Calculated properties

According to harmonic transition-state theory on optB88-vdW//rev-vdW-DF2, the reaction H2* + F* → HF* + H* on Ru(0001) precovered with 5.9 I per nm² (1.02 nm² of surface per periodic cell) (remark: the same calculation in rev-vdW-DF2 missed its lab check on clean surfaces' barriers; the barrier may be too high, as the path starts above the reactants' lowest state) has a log10 of the forward rate constant in site⁻¹ s⁻¹ at 200 °C and unit coverages of 2.7, a log10 of the forward rate constant in site⁻¹ s⁻¹ at 300 °C and unit coverages of 4.3, a log10 of the forward rate constant in site⁻¹ s⁻¹ at 400 °C and unit coverages of 5.5 and a log10(k_rev/s⁻¹) at 300 °C, per site at unit coverages of 7.3.

At the harmonic transition-state theory on r²SCAN+rVV10//rev-vdW-DF2 level, *MoO₂Cl₂ → *MoOCl₂ + *O over Mo(321) (remark: the same calculation in rev-vdW-DF2 missed its lab check on barriers; it probably has a faster way to split) shows a log10 kf(200 °C) in s⁻¹ of 10.6, a log10 kf(300 °C) in s⁻¹ of 11.1, a log10 kf(400 °C) in s⁻¹ of 11.4, a log10(k_rev/s⁻¹) at 300 °C, per site at unit coverages of 7.1 and a log10 of the reactive sticking probability at 300 °C of 0.0.